{"formula": "Ti2MnCo", "sg": "P4/mmm", "case": "(110) surface, 8.4 Å film", "xc": "RPBE", "magnetic moment per atom [Bohr magnetons per atom]": 0.3}
{"formula": "rutile MoO2", "case": "(100) face, 4.7 Å thick film", "xc": "DFT-PBE", "magnetic moment per atom [Bohr magnetons per atom]": 0.5}
{"formula": "Co", "sg": "Fm-3m", "xc": "DFT-PBEsol", "magnetic moment per atom [Bohr magnetons per atom]": 1.7, "observed": "saturation moment per atom = 1.7 μB (fcc, approximate value)"}
{"formula": "TiAu2", "sg": "I4/mmm", "case": "(100) face, 3.4 Å thick film", "xc": "DFT-PBEsol", "magnetic moment per atom [Bohr magnetons per atom]": 0.0}
{"formula": "InVSe4", "sg": "P2/m", "xc": "PBE+D3(BJ)", "magnetic moment per atom [Bohr magnetons per atom]": 0.1}
{"formula": "RhCo", "sg": "R-3m", "case": "(11-20) face, 5.2 Å thick film", "xc": "DFT-PBE", "magnetic moment per atom [Bohr magnetons per atom]": 1.4}
{"formula": "FePd", "sg": "R-3m", "case": "(10-10) face, 5.4 Å thick film", "xc": "DFT-PBEsol", "magnetic moment per atom [Bohr magnetons per atom]": 1.7}
{"formula": "CrMn3O8", "sg": "R-3m", "xc": "PBE+D3(BJ)", "magnetic moment per atom [Bohr magnetons per atom]": 0.9}
{"formula": "VCrTe3", "sg": "R-3", "xc": "DFT-PBEsol", "magnetic moment per atom [Bohr magnetons per atom]": 1.0}
{"formula": "PdNi", "sg": "R-3m", "xc": "DFT (LDA)", "magnetic moment per atom [Bohr magnetons per atom]": 0.5}
{"formula": "Nb3Co8", "sg": "C2/m", "case": "(100) face, 8.0 Å thick film", "xc": "DFT-PBE", "magnetic moment per atom [Bohr magnetons per atom]": 0.5}
{"formula": "FeCoNi", "sg": "Imm2", "case": "(100) face, 6.2 Å thick film", "xc": "RPBE", "magnetic moment per atom [Bohr magnetons per atom]": 1.8}
{"formula": "RuCoCuAl3", "sg": "Amm2", "case": "(010) surface, 6.2 Å film", "xc": "DFT-PBEsol", "magnetic moment per atom [Bohr magnetons per atom]": 0.0}
{"formula": "Fe2SeTe", "sg": "Pmmn", "case": "(100) surface, 5.8 Å film", "xc": "DFT (LDA)", "magnetic moment per atom [Bohr magnetons per atom]": 0.8}
{"formula": "rock-salt ErP", "case": "(001) face, 5.6 Å thick film", "xc": "DFT-r2SCAN", "remark": "not the ground state", "magnetic moment per atom [Bohr magnetons per atom]": 1.5}
{"formula": "Co3Pd", "sg": "Pmmm", "case": "(110) face, 6.2 Å thick film", "xc": "DFT-PBE", "magnetic moment per atom [Bohr magnetons per atom]": 1.4}
{"formula": "CoPd5I2", "sg": "I4/mmm", "xc": "DFT-r2SCAN", "magnetic moment per atom [Bohr magnetons per atom]": 0.5}
{"formula": "Ni2Cl3Br", "sg": "C2/m", "xc": "DFT (LDA)", "magnetic moment per atom [Bohr magnetons per atom]": 0.7}
{"formula": "Mn9AgIr2N3", "sg": "P-3m1", "xc": "DFT (LDA)", "magnetic moment per atom [Bohr magnetons per atom]": 1.7}
{"formula": "L10 FeNi", "sg": "P4/mmm", "case": "(110) face, 8.7 Å thick film", "xc": "WC", "magnetic moment per atom [Bohr magnetons per atom]": 1.7}
{"formula": "MnTe", "sg": "P63/mmc", "xc": "DFT (LDA)", "remark": "doubtful", "magnetic moment per atom [Bohr magnetons per atom]": 0.8}
{"formula": "FeSe", "case": "(10-10)-oriented film, thickness ≈ 10 Å, Te substituted for the outermost Se", "xc": "DFT-PBE", "magnetic moment per atom [Bohr magnetons per atom]": 0.9}
{"formula": "MnPSe3", "sg": "C2/m", "xc": "DFT (LDA)", "remark": "not the ground state", "magnetic moment per atom [Bohr magnetons per atom]": 1.0}
{"formula": "NiPt", "sg": "R-3m", "case": "(10-10) face, 5.4 Å thick film", "xc": "DFT-PBEsol", "magnetic moment per atom [Bohr magnetons per atom]": 0.6}
{"formula": "HfVO4", "sg": "Cmmm", "case": "(010) face, 9.9 Å thick film", "xc": "DFT-r2SCAN", "magnetic moment per atom [Bohr magnetons per atom]": 0.2}
{"formula": "CoFe", "case": "(110)-oriented film, thickness ≈ 8 Å, Al substituted for the outermost Fe", "xc": "DFT-r2SCAN", "magnetic moment per atom [Bohr magnetons per atom]": 1.4}
{"formula": "Fe3C2", "sg": "I4/mmm", "xc": "DFT-PBE", "magnetic moment per atom [Bohr magnetons per atom]": 0.9}
{"formula": "CaNiPI", "sg": "R3m", "xc": "PBE+D3(BJ)", "magnetic moment per atom [Bohr magnetons per atom]": 0.1}
{"formula": "PtNi2", "case": "(110)-oriented film, ~8 Å slab cut parallel to {100} of the cubic parent structure, with Pd occupying the outermost Pt sites", "xc": "DFT-PBEsol", "magnetic moment per atom [Bohr magnetons per atom]": 0.6}
{"formula": "ThCr2Si2-type SrCo2P2", "xc": "DFT (LDA)", "magnetic moment per atom [Bohr magnetons per atom]": 0.1}
{"formula": "CoCu5", "sg": "P2/m", "case": "(001) face, 6.2 Å thick film", "xc": "DFT-PBEsol", "magnetic moment per atom [Bohr magnetons per atom]": 0.2}
{"formula": "CoNiCu", "case": "(100) film, about 12 Å thick ({0001} on the underlying hexagonal axes), with Ru for the outermost Co", "xc": "DFT-PBEsol", "magnetic moment per atom [Bohr magnetons per atom]": 0.5}